With r2SCAN meta-GGA, we obtain for K2PuO3 (C2/m) a magnetic moment of 0.67 μB per atom.
Calculations on SnGa2Ti3 (Cmmm) with r2SCAN meta-GGA yield a magnetic moment of 0.00 μB per atom.
Calculations on Ni14CuSi (Amm2) with r2SCAN meta-GGA yield a magnetic moment of 0.53 μB per atom.
Calculations on ZnCo2Ta (Fm-3m) with r2SCAN meta-GGA yield a magnetic moment of 0.00 μB per atom.
With r2SCAN+rVV10, we obtain for KUBr6 (C2/m) a magnetic moment of 0.00 μB per atom.
With r2SCAN meta-GGA, we obtain for ZrPu3Li4Se8 (R-3m) a magnetic moment of 1.00 μB per atom.
With r2SCAN meta-GGA, we obtain for La2MnNi3As4 (P-4m2) a magnetic moment of 0.00 μB per atom.
Calculations on LaTiP2O8 (C2) with r2SCAN+U yield a magnetic moment of 0.00 μB per atom.